Q: What does CCSD(T)//ωB97X-D3(BJ) give for the gas-phase dissociation GeHEt3 → GeEt3 + H (remark: not checked against measurements)?
A: The bond dissociation energy (BDE) at 0 K is 3.65 eV.

Q: What does CCSD(T)//ωB97X-D3(BJ) give for the gas-phase dissociation PH(NEtMe)2 → P(NEtMe)2 + H (remark: not checked against measurements)?
A: The bond dissociation energy (BDE) at 0 K is 3.26 eV.